Simulation summary

PET-OMat-S (machine-learned potential) predicts that Pb6OTe5 [C2/m] (+1.2% biaxial strain in the (001) plane) has a V/N of 34.2 A^3/atom.